Relaxed structures from a DFT study of an O vacancy near the interface of amorphous Y2O3 on amorphous SiO2

They can include metastable forms and reference structures, such as a clean host or a free molecule. Learned potentials proposed many of the starting structures, and made any amorphous part.

A periodic cell (O129Si35Y40), relaxed in HSE06:
204
Lattice="11 0 0 0 11 0 0 0 24.2653" pbc="T T T"
Y 1.201 0.94 0.003
Si 1.228 5.89 0.17
Y 9.039 6.672 0.412
O 10.389 2.272 0.521
O 10.766 5.279 0.516
Y 7.292 9.62 0.486
Si 4.255 0.865 0.618
O 1.288 7.425 0.717
O 6.945 7.53 0.659
O 8.696 0.255 0.978
O 2.378 5.146 1.027
O 5.646 0.23 1.076
O 5.503 4.549 1.21
Y 5.121 6.656 1.163
O 9.151 8.555 1.448
O 3.256 1.568 1.715
O 7.922 3.039 1.662
O 3.834 8.359 1.689
O 0.777 0.077 1.903
Y 3.732 3.721 2.082
Y 10.035 3.931 2.238
O 8.599 5.79 2.301
Y 7.134 1.076 2.626
O 6.875 9.633 2.62
Y 2.083 7.088 2.84
Y 10.16 9.958 2.774
O 5.527 2.647 3.079
Y 7.654 7.696 3.133
Y 6.906 4.396 3.182
O 5.89 6.428 3.288
Y 1.858 1.07 3.473
O 0.451 2.851 3.533
O 3.3 5.181 3.635
Y 4.812 9.432 3.619
O 0.51 5.793 3.81
O 0.768 8.654 3.767
O 8.892 0.498 3.92
O 8.78 3.772 4.322
O 9.042 8.736 4.444
O 3.334 10.766 4.421
O 6.072 0.365 4.459
O 3.405 7.924 4.465
O 2.922 2.553 4.874
Y 1.635 4.358 5.002
Y 10.48 7.243 5.03
Y 9.974 2.033 5.084
Y 5.048 2.148 5.156
Y 4.564 6.149 5.171
O 6.287 8.442 5.213
O 0.674 0.392 5.292
O 6.024 4.248 5.333
Y 7.615 10.248 5.345
Y 2.03 9.376 5.475
O 9.221 6.172 6.423
O 0.438 3.045 6.54
Y 7.966 4.389 6.465
O 2.848 5.534 6.46
O 8.309 2.132 6.592
O 0.678 8.001 6.676
Y 2.082 1.504 6.769
O 4.287 1.542 7.189
Y 6.206 8.16 7.418
O 4.057 8.321 7.369
O 6.645 10.443 7.391
O 2.126 10.464 7.555
Y 2.287 7.024 7.988
Y 0.045 9.952 8.348
Y 7.683 1.154 8.393
Y 9.884 6.72 8.428
O 8.975 8.893 8.427
Y 4.247 10.376 8.447
Y 10.868 3.262 8.641
O 8.96 4.48 8.647
O 0.775 5.345 8.75
O 9.895 1.145 8.943
O 2.088 2.268 8.944
Y 4.297 2.933 8.85
O 0.55 8.106 9.232
O 6.536 2.823 9.377
O 5.814 8.824 9.502
O 4.556 1.109 9.935
Y 7.264 4.786 10.036
O 2.753 7.002 10.293
Y 7.806 9.05 10.305
O 8.586 6.834 10.405
O 3.204 9.765 10.373
O 0.69 10.649 10.372
O 7.732 0.225 10.475
O 3.603 4.161 10.656
Y 1.614 5.212 10.704
Y 2.521 0.837 10.869
O 0.132 3.42 10.953
Y 9.882 0.729 11.102
O 5.511 6.016 11.09
Y 4.556 8.073 11.131
Y 1.314 8.625 11.131
Y 6.155 1.559 11.47
O 10.981 6.503 11.543
O 9.732 9.456 11.633
Si 4.674 4.782 11.731
Si 9.401 6.401 11.748
O 5.78 3.656 12.006
O 8.751 4.903 11.952
O 8.301 2.307 12.063
O 0.853 1.468 12.414
O 6.428 9.057 12.384
Si 0.47 3.01 12.494
O 4.141 0.981 12.577
O 3.067 8.398 12.816
Si 8.718 3.574 12.94
O 1.633 4.077 12.951
O 3.741 5.399 12.982
O 8.944 7.348 13.001
Si 9.541 8.86 13.115
O 10.222 3.315 13.474
O 0.039 8.723 13.743
Si 6.888 9.719 13.783
O 6.244 0.259 13.86
Si 2.4 5.197 13.868
O 8.529 9.864 13.871
Si 4.592 0.494 14.025
O 1.375 6.456 14.021
O 7.803 3.986 14.18
Si 3.458 8.621 14.349
O 4.095 10.07 14.548
Si 0.86 7.791 14.808
O 4.454 7.474 14.943
O 6.577 8.881 15.137
O 4.118 1.53 15.171
O 6.815 6.262 15.185
O 2.14 8.609 15.292
O 2.67 4.74 15.377
Si 7.333 4.774 15.493
Si 5.908 7.507 15.661
O 0.076 4.228 15.983
O 6.096 3.943 16.092
O 10.957 7.541 16.107
Si 1.628 4.12 16.448
O 1.959 2.555 16.464
O 8.575 4.806 16.543
Si 3.34 1.744 16.57
O 9.37 2.299 16.846
Si 9.817 3.847 16.932
O 2.863 0.389 17.292
O 6.862 1.685 17.301
O 5.79 7.456 17.294
Si 5.898 3.007 17.375
O 4.346 2.624 17.472
Si 10.582 7.896 17.637
O 9.082 8.48 17.64
Si 8.38 1.555 17.891
O 1.729 4.896 17.869
O 4.169 9.319 17.976
O 8.931 0.065 18.113
O 6.789 9.696 18.094
Si 5.578 8.664 18.36
O 0.524 8.951 18.424
O 10.329 4.052 18.465
O 10.677 6.549 18.48
Si 8.335 9.624 18.491
Si 3.442 10.623 18.574
O 6.335 3.84 18.692
Si 0.428 5.174 18.825
O 4.491 0.628 19.272
O 8.364 2.295 19.333
O 2.388 10.143 19.692
Si 7.163 3.196 19.928
Si 1.098 9.207 19.922
O 5.6 8.422 19.965
O 8.478 9.261 20.071
O 0.872 5.225 20.36
Si 5 1.115 20.719
O 6.147 2.245 20.733
O 1.385 7.81 20.707
O 0.053 10.05 20.831
O 7.737 4.365 20.854
O 3.279 6.021 21.043
Si 1.702 6.3 21.242
O 8.371 6.889 21.316
Si 5.463 9.193 21.416
O 5.651 10.806 21.366
O 3.755 1.769 21.502
Si 8.294 8.492 21.46
O 5.867 6.07 21.616
Si 7.417 5.646 21.777
Si 4.38 5.772 22.203
O 4.179 8.822 22.203
O 6.903 8.868 22.223
Si 10.688 10.023 22.413
O 4.422 4.158 22.515
O 9.435 8.937 22.554
Si 3.656 2.746 22.791
O 1.312 6.091 22.787
O 10.191 0.456 23.013
O 8.024 1.899 23.297
O 7.76 5.259 23.3
O 0.988 9.761 23.277
O 2.224 2.711 23.422
O 4.048 6.596 23.524
O 4.747 2.148 23.92
Y 2.862 8.711 23.921
Si 9.246 1.34 24.134
Y 6.785 3.407 24.096
O 3.278 10.886 24.096

A periodic cell (O129Si35Y40, charge -1, net moment 1 μB), relaxed in HSE06:
204
Lattice="11 0 0 0 11 0 0 0 24.2653" pbc="T T T"
Y 1.232 0.933 -0.002
Si 1.252 5.855 0.189
Y 9.048 6.638 0.409
O 10.413 2.256 0.511
O 10.782 5.261 0.525
Y 7.315 9.597 0.476
Si 4.284 0.86 0.596
O 6.962 7.503 0.618
O 1.334 7.391 0.733
O 8.725 0.234 0.949
O 2.398 5.074 1.008
O 5.685 0.247 1.055
O 5.505 4.527 1.218
Y 5.146 6.644 1.181
O 9.179 8.529 1.427
O 7.938 3.009 1.641
O 3.276 1.582 1.67
O 3.867 8.355 1.68
O 0.821 0.077 1.894
Y 3.749 3.718 2.152
Y 10.032 3.89 2.246
O 8.599 5.76 2.284
Y 7.188 1.046 2.637
O 6.894 9.599 2.58
Y 10.206 9.945 2.752
Y 2.13 7.136 2.863
O 5.562 2.608 3.069
Y 7.693 7.676 3.137
Y 6.919 4.375 3.176
O 5.92 6.425 3.292
Y 1.895 1.091 3.468
O 0.464 2.854 3.542
O 3.315 5.247 3.632
Y 4.914 9.452 3.676
O 0.534 5.854 3.818
O 0.843 8.709 3.781
O 8.959 0.474 3.893
O 8.785 3.721 4.284
O 9.097 8.718 4.397
O 3.451 10.844 4.43
O 6.195 0.344 4.484
O 3.472 7.969 4.468
O 2.975 2.62 4.795
Y 1.63 4.388 4.975
Y 9.979 1.989 5.141
Y 5.087 2.096 5.142
Y 10.55 7.306 5.07
Y 4.591 6.173 5.197
O 6.37 8.419 5.24
O 0.8 0.444 5.277
O 6.022 4.255 5.295
Y 7.756 10.217 5.419
Y 2.133 9.441 5.489
Y 7.946 4.422 6.443
O 2.812 5.591 6.436
O 9.283 6.154 6.396
O 0.449 3.081 6.535
O 8.298 2.281 6.628
O 0.741 8.139 6.673
Y 2.122 1.598 6.755
O 4.293 1.641 7.175
O 4.002 8.385 7.36
O 6.494 10.503 7.397
Y 6.31 8.181 7.479
O 2.139 10.572 7.574
Y 2.256 7.065 7.957
Y 0.094 10.098 8.222
Y 7.733 1.117 8.331
O 8.395 8.505 8.355
Y 4.29 10.39 8.425
Y 9.761 6.703 8.453
Y 10.848 3.299 8.633
O 8.93 4.529 8.683
O 0.743 5.387 8.755
O 2.084 2.346 8.936
Y 4.318 2.978 8.857
O 9.901 1.23 8.989
O 0.319 8.212 9.194
O 6.556 2.783 9.425
O 5.729 8.851 9.548
O 4.528 1.132 9.924
Y 7.238 4.764 10.071
O 2.65 7.059 10.258
O 0.654 10.704 10.321
Y 7.709 8.992 10.372
O 3.14 9.787 10.381
O 7.741 0.185 10.452
O 8.532 6.806 10.488
O 3.58 4.198 10.67
Y 1.582 5.231 10.692
Y 2.503 0.858 10.832
O 0.113 3.443 10.968
Y 9.858 0.732 11.098
O 5.475 6.054 11.114
Y 4.452 8.095 11.127
Y 1.202 8.673 11.061
Y 6.156 1.562 11.413
O 10.957 6.512 11.566
O 9.743 9.434 11.649
Si 4.659 4.804 11.742
Si 9.382 6.386 11.801
O 5.775 3.678 11.989
O 8.749 4.884 12.017
O 8.284 2.286 12.087
O 0.865 1.471 12.408
O 6.377 9.056 12.416
Si 0.465 3.008 12.495
O 4.15 0.987 12.564
O 3.002 8.397 12.831
Si 8.715 3.541 12.972
O 1.617 4.081 12.965
O 3.733 5.402 13.009
O 8.939 7.343 13.056
Si 9.532 8.859 13.138
O 10.22 3.271 13.497
O 0.015 8.74 13.799
Si 6.865 9.722 13.801
O 6.231 0.259 13.9
Si 2.385 5.198 13.877
O 8.506 9.871 13.867
Si 4.579 0.499 14.014
O 1.358 6.452 14.044
O 7.8 3.939 14.221
Si 3.432 8.626 14.349
O 4.073 10.075 14.539
Si 0.854 7.789 14.826
O 4.442 7.482 14.936
O 4.085 1.531 15.163
O 6.799 6.246 15.176
O 6.577 8.873 15.156
O 2.134 8.603 15.322
O 2.656 4.735 15.388
Si 7.318 4.762 15.505
Si 5.895 7.496 15.652
O 0.059 4.232 15.993
O 6.072 3.947 16.108
O 10.966 7.505 16.133
O 1.937 2.553 16.482
Si 1.612 4.12 16.455
Si 3.319 1.738 16.566
O 8.554 4.803 16.566
O 9.362 2.297 16.843
Si 9.803 3.847 16.942
O 2.849 0.38 17.292
O 6.853 1.68 17.295
O 5.783 7.433 17.287
Si 5.88 2.995 17.38
O 4.33 2.609 17.472
O 9.089 8.474 17.635
Si 10.585 7.881 17.652
Si 8.371 1.548 17.882
O 1.714 4.898 17.878
O 4.172 9.306 17.951
O 8.921 0.057 18.105
O 6.789 9.676 18.085
Si 5.575 8.646 18.347
O 0.533 8.937 18.429
O 10.321 4.044 18.474
O 10.659 6.543 18.513
Si 8.334 9.613 18.486
Si 3.449 10.608 18.56
O 6.315 3.82 18.701
Si 0.419 5.167 18.842
O 4.513 0.604 19.248
O 8.364 2.29 19.322
O 2.406 10.121 19.687
Si 7.162 3.183 19.928
Si 1.113 9.189 19.926
O 5.593 8.406 19.95
O 8.482 9.245 20.063
O 0.874 5.208 20.373
Si 5.005 1.096 20.701
O 6.165 2.213 20.731
O 1.39 7.791 20.706
O 7.739 4.361 20.836
O 0.072 10.039 20.829
O 3.284 6.014 21.047
Si 1.709 6.284 21.256
O 8.379 6.875 21.324
Si 5.458 9.17 21.406
O 5.637 10.784 21.358
O 3.755 1.768 21.451
Si 8.299 8.48 21.457
O 5.873 6.063 21.611
Si 7.42 5.63 21.779
Si 4.388 5.761 22.206
O 4.174 8.788 22.186
O 6.902 8.855 22.205
Si 10.705 10.012 22.414
O 4.429 4.144 22.49
O 9.439 8.938 22.543
Si 3.661 2.732 22.756
O 1.321 6.078 22.799
O 10.22 0.452 22.994
O 8.056 1.9 23.272
O 7.763 5.221 23.292
O 0.998 9.733 23.281
O 2.22 2.686 23.359
O 4.066 6.577 23.532
O 4.764 2.119 23.86
Y 2.886 8.691 23.936
Si 9.269 1.331 24.117
Y 6.785 3.371 24.106
O 3.309 10.867 24.084

A periodic cell (O259Si70Y80, charge +2), relaxed in HSE06:
409
Lattice="11 11 0 -11 11 0 0 0 24.2653" pbc="T T T"
Y -9.827 11.957 0
Si 1.244 5.895 0.155
Si 1.161 16.897 0.156
Y -1.952 6.731 0.432
O -0.224 5.311 0.537
Y -3.731 9.688 0.476
Y 7.253 9.659 0.483
O -0.311 16.312 0.533
Y -2.02 17.71 0.499
O -0.617 2.284 0.55
O -4.057 7.589 0.645
Si -6.742 11.926 0.629
Si 4.237 11.917 0.612
O -0.601 13.302 0.555
O 1.299 7.438 0.68
O 1.236 18.432 0.698
O 6.893 7.56 0.77
O 8.641 11.308 0.944
O -2.305 11.296 1.049
O -5.308 11.351 1.029
O 2.395 5.179 1.058
Y -5.885 6.739 1.144
O 5.619 11.27 1.07
O 2.26 16.138 1.073
Y 5.063 6.661 1.209
O 5.5 15.635 1.181
O -5.485 15.57 1.312
O -1.902 19.623 1.443
O -1.893 8.623 1.458
O -3.083 3.135 1.654
O -7.244 8.363 1.74
O 3.817 8.398 1.71
O 3.247 12.618 1.724
O -7.688 12.594 1.795
O -3.042 14.134 1.82
O -10.221 11.041 1.914
O 0.763 11.099 1.903
Y 3.739 14.78 2.031
Y 3.745 3.754 2.172
Y -0.944 3.983 2.261
Y -0.917 15.004 2.287
O -2.382 5.881 2.354
O -2.363 16.9 2.488
O -4.248 9.671 2.612
O 6.852 9.747 2.637
Y 7.102 12.171 2.566
Y -3.92 12.101 2.68
Y 2.043 7.066 2.814
Y -0.897 10.024 2.768
Y 1.996 18.017 2.824
Y -0.889 20.983 2.781
Y -3.403 7.777 3.132
O 5.519 13.756 3.061
Y -4.084 4.483 3.174
Y 7.536 7.801 3.167
O -5.422 13.737 3.23
O -5.16 6.485 3.276
Y -4.063 15.482 3.332
O 5.855 6.444 3.369
Y 1.83 12.122 3.439
O 0.46 2.854 3.545
Y -9.16 12.068 3.461
Y 4.744 9.528 3.599
O 0.387 13.832 3.589
O 3.29 5.234 3.692
O 0.665 8.612 3.684
Y -6.283 9.408 3.703
O 3.258 16.179 3.652
O 0.499 5.745 3.816
O 0.418 16.673 3.815
O 0.555 19.475 3.759
O 8.855 11.585 3.853
O -2.178 11.538 3.951
O -2.224 3.831 4.347
O 3.236 10.791 4.421
O 5.986 11.471 4.405
O -7.743 7.888 4.499
O 3.326 7.987 4.453
O -2.017 8.796 4.461
O -7.832 10.672 4.492
O -5.031 11.356 4.505
O -2.027 19.793 4.494
O -2.212 14.941 4.636
Y -0.61 7.21 4.947
O -8.06 13.518 4.899
O 2.898 13.549 4.894
Y -0.786 18.074 4.941
Y 1.67 4.346 5.037
Y -1.049 2.064 5.069
Y -1.043 13.012 5.131
Y 5.044 13.271 5.136
Y 1.645 15.341 5.061
O 6.271 8.54 5.157
Y 7.566 10.405 5.249
O -10.436 11.326 5.238
Y 4.526 17.191 5.156
Y 4.522 6.343 5.255
O -4.761 8.407 5.252
O 0.615 11.36 5.31
Y -5.942 13.187 5.252
Y -9.222 9.279 5.406
Y 1.874 9.378 5.353
Y -3.453 10.28 5.41
O 5.998 15.349 5.358
O -5.04 15.348 5.613
O -1.87 6.257 6.408
O 0.481 2.961 6.532
Y -3.066 4.443 6.497
O 2.897 5.478 6.515
O -2.801 12.93 6.535
O 8.239 13.084 6.548
O 2.942 16.432 6.531
O 0.641 7.921 6.613
O 0.47 13.991 6.566
Y -3.124 15.224 6.637
O 0.485 18.589 6.598
Y -8.919 12.354 6.72
Y 2.145 12.389 6.73
O -2.585 17.488 6.734
O 4.338 12.511 7.127
O -6.735 12.385 7.195
O 4.429 7.892 7.328
Y 6.741 8.156 7.319
O -6.848 8.152 7.436
O 6.691 10.411 7.359
Y -4.665 7.941 7.468
O -8.972 10.272 7.48
O 2.263 10.275 7.463
O -4.394 10.393 7.484
Y 2.376 7.027 7.943
O -4.343 5.832 7.953
Y 2.282 17.976 7.967
Y 0.085 9.887 8.277
Y 4.419 10.178 8.336
Y -1.021 6.696 8.357
O -1.968 8.893 8.415
Y -6.683 10.226 8.379
Y -3.388 12.127 8.412
Y 7.662 12.166 8.392
Y -1.076 17.733 8.438
Y -0.008 21.018 8.405
O -2.082 19.845 8.468
Y -0.096 3.219 8.609
O -1.939 4.444 8.571
O 0.826 5.307 8.685
Y -0.029 14.218 8.66
O -1.95 15.473 8.676
Y -6.684 13.827 8.818
Y 4.311 13.828 8.827
O -4.438 14.165 8.805
O 0.821 16.313 8.789
O -1.112 1.116 8.928
O -1.11 12.142 8.917
O -8.864 13.09 8.922
O 2.124 13.126 8.91
O 0.626 8.065 9.175
O 0.556 19.136 9.179
O 6.52 13.875 9.331
O 5.962 8.669 9.44
O -5.107 8.698 9.529
Y -3.748 4.921 9.812
O 4.662 11.983 9.842
O -6.227 12.092 9.951
O 3.303 9.631 10.244
O -2.383 6.841 10.309
O 2.811 6.933 10.253
Y -3.138 9.059 10.291
O -7.727 9.752 10.338
O 0.747 10.582 10.285
Y -3.529 15.503 10.295
O 2.764 17.993 10.268
Y 7.831 9.042 10.405
O -10.274 10.659 10.364
O -2.399 17.75 10.421
O 3.566 4.109 10.538
O -3.233 11.246 10.526
O 7.756 11.215 10.472
O 3.597 15.107 10.593
Y 1.606 5.191 10.65
Y 2.627 11.705 10.776
Y -8.435 11.804 10.843
Y 1.648 16.21 10.751
O 0.17 3.369 10.901
O 5.598 5.859 10.915
Y -1.008 11.703 11.028
O 0.157 14.367 10.957
O -5.499 5.924 11.075
Y -6.409 8.012 11.139
Y 4.622 7.98 11.059
Y 1.367 8.563 11.085
Y 9.895 11.764 11.115
Y 1.36 19.621 11.096
O -0.012 6.499 11.475
Y 6.175 12.544 11.485
O 0.044 17.597 11.513
Si 4.671 4.696 11.585
O -1.214 9.471 11.612
O -1.197 20.504 11.646
Si -1.596 6.389 11.668
Y -4.857 12.346 11.653
Si 4.642 15.703 11.719
O -2.805 13.586 11.765
O -5.262 14.511 11.816
Si -1.523 17.461 11.768
O -2.241 4.894 11.852
O 8.306 13.302 12.046
O 5.64 14.541 12.133
O -2.041 15.954 12.116
O 0.988 12.381 12.316
O 0.902 1.455 12.397
O 6.452 9.031 12.368
O -4.578 9.086 12.378
Si 0.511 2.996 12.455
O 4.156 11.879 12.505
Si 0.518 13.891 12.473
O -6.883 11.903 12.631
O 3.135 8.369 12.743
O -7.903 8.39 12.815
Si -2.262 3.597 12.88
O 1.676 4.071 12.878
O 3.803 5.348 12.868
O -2.071 7.352 12.901
Si -2.234 14.545 12.932
O 3.625 16.392 12.884
O 1.543 15.042 13.006
O -2.019 18.423 12.983
Si -1.436 8.844 13.08
Si -1.406 19.926 13.135
O -0.751 3.327 13.401
O -0.818 13.945 13.41
O 0.047 8.666 13.717
Si 2.464 5.178 13.795
Si -4.097 9.689 13.797
Si 6.903 9.711 13.77
O -2.457 9.842 13.842
O 6.252 11.248 13.826
O 0.071 19.767 13.788
O 8.54 9.912 13.85
O -4.757 11.243 13.878
Si 2.351 16.183 13.865
O 1.44 6.44 13.961
Si 4.592 11.454 13.979
O 1.327 17.442 14.015
O -3.145 4.047 14.126
Si -6.43 11.443 14.094
O -3.191 14.892 14.16
Si 3.5 8.581 14.29
Si -7.513 8.567 14.359
O 4.148 10.02 14.515
O -6.877 10.012 14.611
Si 0.895 7.755 14.78
Si 0.865 18.783 14.83
O -6.497 7.422 14.918
O 4.489 7.429 14.886
O 6.617 8.841 15.105
O -4.4 8.864 15.149
O 4.078 12.499 15.094
O -4.174 17.213 15.142
O -4.128 6.265 15.233
O 2.177 8.588 15.222
O -6.877 12.495 15.222
O 2.726 4.705 15.298
O 2.182 19.537 15.312
O 2.677 15.742 15.363
Si -3.614 4.764 15.48
Si -3.653 15.73 15.471
Si 5.933 7.473 15.632
Si -5.067 7.488 15.69
O 0.116 4.214 15.924
O 0.088 15.186 15.943
O 6.149 14.909 16.042
O 0.013 7.521 16.096
O -4.88 14.904 16.09
O -0.042 18.541 16.122
Si 1.669 4.144 16.397
Si 1.639 15.104 16.434
O 1.989 2.58 16.484
O -2.375 4.763 16.529
Si 3.354 12.716 16.525
O 1.98 13.544 16.451
O -2.394 15.793 16.489
Si -7.652 12.747 16.625
O -1.571 2.267 16.849
Si -1.119 3.816 16.904
O -1.635 13.289 16.851
Si -1.167 14.829 16.911
O 5.806 7.447 17.262
O -5.223 7.467 17.317
O 2.883 11.361 17.251
O -4.128 12.673 17.339
O 6.908 12.683 17.302
Si 5.931 13.994 17.34
O -8.159 11.408 17.352
O 4.385 13.588 17.4
Si -5.078 14.003 17.403
O -6.63 13.628 17.506
Si -0.404 7.892 17.619
O -1.902 8.485 17.596
O -1.905 19.503 17.647
Si -0.414 18.905 17.653
O 1.77 4.979 17.785
O 1.723 15.9 17.843
Si -2.606 12.553 17.92
Si 8.419 12.572 17.912
O -6.824 9.345 17.989
O 4.18 9.302 17.97
O -4.194 9.69 18.099
O 6.798 9.687 18.088
O -2.048 11.064 18.116
O 8.938 11.079 18.188
Si 5.59 8.648 18.346
O -0.573 4.032 18.422
Si -5.421 8.684 18.384
O 0.515 8.951 18.427
O -0.664 15.053 18.439
O 0.54 19.951 18.437
O -0.329 6.544 18.463
Si -2.641 9.619 18.473
Si 8.337 9.63 18.514
O -0.328 17.552 18.488
Si -7.563 10.628 18.619
Si 3.446 10.611 18.552
O -4.62 14.857 18.7
O 6.323 14.853 18.656
Si 0.482 5.195 18.778
Si 0.431 16.177 18.81
O -6.518 11.636 19.317
O 4.475 11.633 19.255
O 8.39 13.374 19.322
O -2.619 13.296 19.363
O -8.602 10.12 19.74
O 2.388 10.14 19.67
Si 1.087 9.227 19.923
Si 7.149 14.23 19.905
Si 1.086 20.209 19.945
O 5.61 8.407 19.956
O -5.414 8.473 19.997
Si -3.818 14.207 19.955
O 8.467 9.23 20.086
O -2.483 9.264 20.052
O 0.943 5.24 20.308
O 0.881 16.214 20.341
O 1.345 7.837 20.735
Si 5.008 12.114 20.693
O 6.153 13.243 20.688
O -4.857 13.268 20.744
O 1.337 18.814 20.748
O 0.063 10.103 20.832
Si -6.013 12.148 20.756
O 0.034 21.07 20.831
O -3.345 4.402 20.867
O -3.252 15.364 20.905
O 3.302 6.118 21.041
O 3.256 17.064 21.062
Si 1.714 6.323 21.23
Si 1.67 17.296 21.249
O -2.648 6.914 21.281
O 5.678 10.805 21.327
Si -2.681 8.514 21.447
Si 5.467 9.196 21.398
O -5.376 10.845 21.429
O -2.608 17.883 21.391
Si 8.291 8.489 21.488
Si -5.52 9.227 21.46
O -7.256 12.814 21.532
O 3.781 12.765 21.509
O 5.878 6.083 21.643
O -5.157 6.147 21.695
Si -3.605 5.698 21.785
Si -3.58 16.645 21.828
Si 4.378 5.826 22.211
O -4.054 8.928 22.224
O 4.175 8.859 22.19
O 6.889 8.861 22.24
Si 4.345 16.807 22.23
O -6.755 8.823 22.315
Si -0.308 10.049 22.413
Si -0.331 21.057 22.412
O -1.529 8.93 22.542
O -6.644 15.219 22.525
O 4.418 15.183 22.492
O -1.58 19.977 22.576
O 1.33 6.044 22.772
Si -7.382 13.802 22.811
Si 3.658 13.769 22.772
O 1.252 17.039 22.781
O 10.18 11.496 23.01
O -0.837 11.462 23.05
O -3.212 5.327 23.302
O 0.997 9.804 23.276
O 8.036 12.99 23.281
O 0.977 20.805 23.273
O 2.187 2.728 23.448
O -2.987 12.935 23.391
O 2.225 13.731 23.404
O -3.275 16.277 23.369
O 4.061 6.648 23.542
O 3.95 17.58 23.567
Y 2.867 8.751 23.912
O 4.739 13.207 23.937
Y -8.174 8.749 23.953
O -6.289 13.238 23.955
O -7.729 10.931 24.143
O 3.265 10.932 24.099
Si 9.234 12.389 24.12
Y 6.789 14.489 24.067
Si -1.747 12.362 24.188
Y -4.209 14.437 24.206
Y 1.193 11.968 24.253
